With RPBE//r2SCAN+rVV10, we obtain for the etch step *WF5 + *F → WF6(g) (the W is an adatom, and takes F from the terrace) on W(110) with 8.0×10¹⁴ cm⁻² F adsorbed on the terrace (1.13 nm² cell) (remark: not checked against measurements; a higher saddle may lie on the way) an activation barrier of 1.67 eV, a reverse barrier (from the adsorbed products) of 0.16 eV and an overall barrier (largest rise from any state to a later one, desorption included) of 1.67 eV.